When the reaction In-O-H* + Sn(NMe2)4 → In-O-Sn(NMe2)3* + HNMe2 (next cycle's ligand exchange; following O-H* + InMe3 → O-InMe2* + CH4 and then O-InMe2* + H2O → O-InMe(OH)* + CH4 and then O-InMe(OH)* + H2O → O-In(OH)2* + CH4; the grafted In is bonded to one O and one OH of the surface) on OH-terminated α-cristobalite SiO2(101) with 4.9 OH nm⁻² as single silanols (A_cell = 1.63 nm²) is calculated with RPBE//r2SCAN+rVV10 (remark: r2SCAN+rVV10 missed its lab check on barriers; a barrierless path may exist; a higher saddle may lie on the way; a lower path may exist; the starting surface has a lower form), the activation energy from the adsorbed state is 0.41 eV, the energy of the activated complex with the isolated reactants taken as zero is 0.03 eV, the E(TS) − E(adsorbed products) is 0.44 eV and the effective barrier with desorption included (largest climb from any state to a later one along the reaction path) is 0.41 eV.